scandium molybdenum silicide (Sc2Mo3Si4) (space group #62), hole carriers / r2SCAN+SOC (remark: The undoped crystal's own electrons and holes change the coefficient by 10 μV/K or more up to 10²¹ per cm³ at 300 K, up to 10²¹ at 600 K and up to 10²¹ at 900 K, and the second set's often at heavier doping and lower temperature too. Those values, of which some even have their sign reversed, hang on the overlap, and on giving electrons and holes the same relaxation time. HSE06 gives these bands no gap) / maximum power factor divided by relaxation time at 300 K: 8.5 ×10¹⁰ W/(m K² s) / maximum power factor divided by relaxation time at 600 K: 4.4 ×10¹⁰ W/(m K² s) / maximum power factor divided by relaxation time at 900 K: 0.75 ×10¹⁰ W/(m K² s)
Ca3SiO4Br2 (space group #2), hole carriers / r2SCAN+SOC / thermoelectric power (TEP) at 300 K with doping of 1e+18 per cubic centimetre: 647 μV/K / thermoelectric power (TEP) at 300 K with doping of 1e+19 per cubic centimetre: 449 μV/K / thermoelectric power (TEP) at 300 K with doping of 1e+20 per cubic centimetre: 255 μV/K / thermoelectric power (TEP) at 300 K with doping of 1e+21 per cubic centimetre: 92 μV/K
yttrium borate (space group #2), 600 K / r2SCAN / lattice contribution to the thermal conductivity: 2.0 W/m-K / lattice thermal conductivity κ_pure of isotopically pure material: 2.1 W/m-K / phonon thermal conductivity for a grain size of 100 nm: 1.9 W/m-K / phonon thermal diffusivity: 0.65 mm²/s / volumetric specific heat at constant volume: 3.17 MJ/(m³ K) / C_v-weighted anharmonic phonon linewidth as % of frequency: 5.0
intermetallic Sr2Zn17 (space group #166), Sr 3d XPS peak, reference: strontium, in space group 225 / r2SCAN / BE relative to E_F: 132.37 eV / core-level ΔE_b: -1.83 eV / initial-state CLS: -1.92 eV / core-level shift due to final-state effects: 0.10 eV
AlCuSiSe4 (space group #82) / r2SCAN / ΔE_hull: 9 meV atom⁻¹ / atomisation energy per atom: 3.83 eV/atom / mass per unit volume: 4.43 g/cm³ [experiment: AlCuSiSe4 (tetragonal): density = 4.23 g/cm³]
Zn4O3S (space group #121), conduction-band electrons / HSE06+SOC / thermoelectric power (TEP) at 900 K with doping of 1e+18 per cubic centimetre: -446 μV/K / thermoelectric power (TEP) at 900 K with doping of 1e+19 per cubic centimetre: -253 μV/K / thermoelectric power (TEP) at 900 K with doping of 1e+20 per cubic centimetre: -96 μV/K
bismuth diselenide (space group #12), Bi 4f XPS peak, reference: bismuth, in space group 166 / r2SCAN / electron binding energy with the valence band edge E_v taken as zero: 157.65 eV / core-level ΔE_b: 0.65 eV / initial-state CLS: 0.36 eV / core-level shift due to final-state effects: 0.29 eV
erbium beryllium chromium sulfide (Er3BeCrS7) (space group #173), 600 K / r2SCAN / third-order anharmonic force in classically sampled thermal configurations as a percent of the harmonic force: 24 / four-phonon percentage of the total scattering rate of heat-carrying phonons: 10 / percentage of κ_lat carried by phonon coherences: 28
barium silver aluminum sulfide (Ba2AgAlS4) (space group #14), 300 K / r2SCAN+rVV10 / cutoff frequency for 50% of the phonon heat transport: 31 cm^-1 / cutoff frequency for 90% of the phonon heat transport: 165 cm^-1
SbS2 (space group #12), hole carriers / r2SCAN+SOC / thermoelectric power (TEP) at 600 K with doping of 1e+18 per cubic centimetre: 619 μV/K / thermoelectric power (TEP) at 600 K with doping of 1e+19 per cubic centimetre: 422 μV/K / thermoelectric power (TEP) at 600 K with doping of 1e+20 per cubic centimetre: 237 μV/K / thermoelectric power (TEP) at 600 K with doping of 1e+21 per cubic centimetre: 100 μV/K
zinc gallium aluminum selenide (Zn3GaAlSe6) (space group #146) / r2SCAN / maximum longitudinal piezoelectric stress coefficient: 0.11 C/m² / longitudinal d_max: 1.8 pC/N / maximum shear piezoelectric coefficient d: 3.1 pC/N / absolute hydrostatic piezoelectric constant d_h: 1.6 pC/N / maximum g_33 over all directions: 22.3 mV m/N / highest electromechanical coupling constant K² (thickness mode): 0.2 %
lizardite-1T (Mg3Si2O9H4) / r2SCAN and r2SCAN+rVV10 / static k value: 5.3 [experiment: Mg3Si2O9H4 (serpentine): static permittivity = 6.1 (microwave or radio frequency)]